Simulation summary

formula & case & method & remark & hafnium 4f7/2 core-electron binding energy shift (ΔCEBE) from the same level in the substrate [eV] \\
\hline
hydroxylated m-HfO$_2$(001) at a bridging OH coverage of 7.6 nm⁻² & surface Hf atom (bonded to 8 O; 4.2 Å below the adsorbate-free surface's top heavy atom) beside reacted F2 (split into 2 × F (on Hf)), coverage 0.95 × 10¹⁴ cm⁻² & PBEsol ΔSCF on r2SCAN+rVV10 geometries & its lab check passed, but had no case like this; other products may be lower; less sure for a transition metal in a compound & 0.20 \\